We ran r2SCAN on La<sub>3</sub>Ir<sub>2</sub>In<sub>3</sub> (P-62m, No. 189) and found that its elastic constant (C11) is 100 GPa, its elastic constant (C12) is 66.2 GPa, its elastic constant (C13) is 62.5 GPa, its elastic constant (C33) is 98.1 GPa and its elastic constant (C44) is 36.3 GPa.
We ran r²SCAN+rVV10 on K<sub>2</sub>NaInBi<sub>2</sub> (Ibam, No. 72) and found that its elastic constant (C11) is 34.8 GPa, its elastic constant (C12) is 13.2 GPa, its elastic constant (C13) is 9.3 GPa, its elastic constant (C22) is 31.0 GPa, its elastic constant (C23) is 12.4 GPa and its elastic constant (C33) is 33.4 GPa.
When Ca<sub>2</sub>CuP<sub>2</sub> (C2/m, No. 12) is calculated with r2SCAN, the elastic constant (C11) is 116 GPa, the elastic constant (C12) is 23.6 GPa, the elastic constant (C13) is 56.2 GPa, the elastic constant (C22) is 170 GPa, the elastic constant (C23) is 34.8 GPa and the elastic constant (C33) is 118 GPa.
When Ca2ZrO4 (Pbam) is calculated with r2SCAN, the elastic constant (C11) is 264 GPa, the elastic constant (C12) is 86.6 GPa, the elastic constant (C13) is 63.8 GPa, the elastic constant (C22) is 179 GPa, the elastic constant (C23) is 90.0 GPa and the elastic constant (C33) is 298 GPa.